Computed values

| Crystal | Space group | Theory | Remark | Energy of mixing from Mg2GeSiO6 and Mg2SnSiO6 in the Cc structure [meV/atom] |
|---|---|---|---|---|
| ordered MgSn₀.₂₅Ge₀.₂₅Si₀.₅O₃ | P1, #1 | rSCAN | doubtful: it includes the strain energy of another functional's geometry | 13.75 |